Computed values

## Cs4RbKAs2 in P-6m2, hexagonal
DFT (r2SCAN) results
calculated direct gap Eg,dir: 0.508 eV

## Pd3TaTeSe7 in Pm, monoclinic, uniaxially strained by +2.4% along [001]
r²SCAN+D3(BJ) results
a: 5.533 angstrom
cell parameter along the b axis: 3.620 angstrom
cell length c: 13.20 angstrom
D_calc: 7.436 g/cm^3
mean NN distance: 2.524 angstrom
minimum first-shell distance around Pd: 2.485 angstrom

## CoAu3 in I4/mmm, tetragonal
MACE-MPA-0 (machine-learned potential) results
remark: not the ground state
bulk modulus B: 145 GPa

## GaSCl in Amm2, orthorhombic, +1.5% isotropic strain within the (001) plane
r²SCAN+D4 results
effective mass of electrons: 0.32 m_e